{"formula": "Mg7Rh2In2", "sg": "Immm", "xc": "r²SCAN", "bare conduction-electron plasma energy E_p [eV]": 4.92, "lowest bare plasma energy over all polarisations [eV]": 4.31, "lowest-energy plasmon [eV]": 12.63, "quasi-static Q_LSPR (−ε_1/ε_2) at 633 nm": 0.27, "α_s (opaque sample) [%]": 33, "luminous transmittance T_lum for a 10 nm thin film [%]": 23}
{"formula": "ZrCuZn5", "sg": "P4/mmm", "xc": "r²SCAN", "interband contribution to ε_2 at 0.5 eV": 75, "interband contribution to ε_2 at 0.75 eV": 45, "interband contribution to ε_2 at 1 eV": 27, "interband contribution to ε_2 at 1.25 eV": 16, "interband contribution to ε_2 at 1.5 eV": 11, "interband contribution to ε_2 at 2 eV": 10}